Formula & Symmetry & System & Functional & Remark & Result \\
\hline
H4CrO2Cl2 & C2/m & S substituting for O, 1 in 6 & PBEsol & not the ground state & mean dopant–neighbour distance over the 2 closest atoms 1.378 Å \\
SrCu₂O₂ & No. 141 & Cd-on-Cu substitution, x_Cd = 12.5% & r²SCAN & doubtful: the cells may differ in a second way, such as a distortion that only some of them made, so their differences needn't come from the stated change & mean dopant–neighbour distance over the 2 closest atoms 2.276 Å \\
BaAgAuS2 & C2/m & Pb substituting for Au, 1 in 6 & r²SCAN & - & mean dopant–neighbour distance over the 2 closest atoms 3.068 Å; relative variation of the volume per atom 13.20 % \\
Rb₂HgO₂ & No. 139 & Cd-on-Hg substitution, 1-in-9 replacement & r²SCAN & doubtful & mean dopant–neighbour distance over the 2 closest atoms 1.955 Å \\
Cs₂Se₂O₅ & No. 1 & Sb-on-Se substitution (6-fold site), 1-in-6 replacement & PBEsol & - & mean dopant–neighbour distance over the 2 closest atoms 1.889 Å; relative variation of the volume per atom -5.703 % \\
Sr₂TiCrO₆ & No. 225 & Cl-on-O substitution, 1-in-24 replacement & r²SCAN & - & mean dopant–neighbour distance over the 2 closest atoms 2.269 Å; relative variation of the volume per atom 4.967 % \\
RbTlS₅ & No. 8 & Cl-on-S substitution (site 3 of 3), 1-in-20 replacement & HSE06 & doubtful: a label or description may not fit the structure that was computed & mean dopant–neighbour distance over the 2 closest atoms 2.738 Å \\
cubic perovskite TlMnCl₃ & No. 221 & I-on-Cl substitution, 1-in-18 replacement & HSE06 & - & mean dopant–neighbour distance over the 2 closest atoms 2.788 Å; relative variation of the volume per atom 2.769 % \\